| Crystal | Space group | Case | Method | Remark | Result |
|---|---|---|---|---|---|
| FePd6Pt | P4/mmm, #123 | - | LDA | - | mean density of states in a window of roughly ±0.2 eV centred on E_F 1.279 states/eV per atom; electron spin polarization in an energy window around E_F -12.08 %; largest on-site spin moment 3.245 Bohr magnetons |
| InTe | Fm-3m | -2.4% uniaxial strain along [111] | r2SCAN-L | - | mean density of states in a window of roughly ±0.2 eV centred on E_F 0.517 states/eV per atom; Fermi velocity averaged over the Fermi surface 8.659 10⁵ m/s; E_strain 1.508 meV atom⁻¹; tension-positive uniaxial stress -0.832 GPa |
| Gd2SbO2 | I4/mmm, #139 | - | PBEsol+SOC | - | mean density of states in a window of roughly ±0.2 eV centred on E_F 0.151 states/eV per atom; largest on-site spin moment 6.728 Bohr magnetons; largest magnitude of the atomic orbital moment μ_L 0.025 Bohr magnetons |
| Sr2Zn3Al5 | P-4m2 | - | HSEsol | doubtful | mean density of states in a window of roughly ±0.2 eV centred on E_F 0.307 states/eV per atom |